Calculated properties

NpP2ClO8 (C2/m) by HSE06 => calculated E_g (direct) 2.00 eV
RbMgMnCl5 (C2/c) by HSE06 => calculated E_g (direct) 5.72 eV